Formula	Space group	Case	Functional	Remark	Result
bixbyite In2O3	Ia-3	Ni on In's site, in its lowest form at each charge	DD-r2SCAN	not checked against measurements	relaxation volume of the defect with charge -1, electron chemical potential at the VBM -4.6 Å³; charge-state -1 relaxation volume, Fermi level pinned to the conduction band edge -10.3 Å³
wurtzite ZnS with Ca on 16.7% of the cation sites	-	stress-free, one quasi-random Zn40Ca8S48 cell	HSE06 hybrid DFT	not checked against measurements	√(C_33^D/ρ) 5.17 km s⁻¹
pseudomorphic Al on TiN(111) with 1 ML O in place of the next N layer	-	3 monolayers	r2SCAN+rVV10	an idealized termination	work function 4.42 eV; minimum first-layer–substrate O distance 1.84 Å; average Bader charge of the first-layer atoms 0.47 e; absolute Hirshfeld spin moment per atom of the top layer 0.00 Bohr magnetons
a-Al2O3 (7.2 OH/nm²)	-	reaction Mo(CO)6 → Mo(CO)5* + CO at a full inhibitor layer of acetylacetone (enol) (bound by Hacac + OH* → C5H7O2* + H2O; 3.6 per nm²), 1.11 nm² supercell, gas pressure 10 Pa	transition-state theory on rev-vdW-DF2//r2SCAN+rVV10	not checked against measurements; a surface atom is drawn up, over an unknown barrier; an unconfirmed saddle; one patch of a glass that a learned potential made; the slab has a lower form; with estimated vibrations	common logarithm of the forward reaction rate coefficient (per second, from the adsorbed state) at 250 °C -5.8
Al(C2H5)Cl* → AlCl* + C2H5* on Al-terminated Al3Ti(110)	-	-	rev-vdW-DF2	-	transition-state Al–C bond length for the bond being broken 2.59 Å; modulus of the imaginary harmonic frequency of the transition structure on a rigid slab 65 cm-1; net charge on the adsorbate at the saddle point (Bader partitioning) -0.86 e; zero-point energy correction to the forward activation energy -0.02 eV
reaction [TiO(H2O)5]²⁺ + C2H2O4 ⇌ [TiO(C2H2O4)(H2O)4]²⁺ + H2O in aqueous solution	-	ligand, in any protonation state: oxalate	ωB97M-V/C-PCM//B3LYP-D4 with no outer waters	not checked against measurements, and ωB97M-V/SMD's mean absolute error on binding constants is 8.1 log units	log10(K_eq) at T = 25 °C -4.4
Si	-	F(i)-Pt(Si) associate, charge 0, spin 1/2, about Cs symmetry, nucleus: Si with 1 F at 1.85 Å, 1 Pt at 2.25 Å and 2 Si at 2.34 Å, 2.25 Å from the atom with the most spin	DD-PBE0 on HSE06 geometries	sensitive to the k-mesh; the isotropic part lacks core polarization	isotropic hyperfine interaction with the ²⁹Si nucleus 16.9 MHz; anisotropic part b of the silicon-29 hyperfine interaction (where A∥ = a + 2b) -1.00 MHz
dissociation of gaseous LaO(OH)⁻ into LaO and OH⁻	-	-	ωB97M-V//ωB97X-D3(BJ)	not checked against measurements	dissociation energy D_0 3.63 eV
pristine surface of amorphous InGaZnO4	-	surface Ga atom (bonded to H and 3 O; 1.9 Å below the adsorbate-free surface's top heavy atom) beside reacted trisilylamine (split into H8NSi3 (on O and Zn) and H (on Ga)), adsorbed at an areal density of 0.86/nm²	r2SCAN+rVV10	one small patch, and a learned potential made the glass; other products may be lower	Ga–H bond length 1.53 Å; smallest bond length d(Ga–O) 1.84 Å; distance from Ga to its farthest bonded O neighbor 1.91 Å
solution-phase reaction CH3C(O)OOH + SiHF2(SiH3) → CH3COOH + SiHF2(OSiH3) (solvent: water)	-	1 M in pure H2O, no dissociation, no explicit solvent waters	ωB97M-V/SMD//B3LYP-D4	checked against only a few measurements	ΔG at 25 °C -555.5 kJ mol⁻¹; change in electronic energy on reaction -562.2 kJ mol⁻¹
(10-14) surface of NiCl2 with one extra NiCl2 unit	-	reaction Ni(PMe3)* + PMe3(g) → Ni(PMe3)2* at the added Ni atom (originally bonded to 4 Cl), surface area of 1.44 nm² per cell	r2SCAN+rVV10	not checked against measurements; another spin state is close in energy	reaction energy ΔE for taking up the ligand -1.39 eV
clean Pd(111) surface with adsorbed methanol	-	molecularly adsorbed at 0.95 per nm²	r2SCAN+rVV10	-	surface deformation energy 0.01 eV; molecular deformation energy on adsorption 0.01 eV; interaction energy (E_int) of the distorted fragments, adsorbate and surface -0.71 eV; change in nonlocal dispersion energy on adsorption -0.23 eV; adsorption-induced change in zero-point energy 0.03 eV; highest adsorbate harmonic frequency 3714 cm-1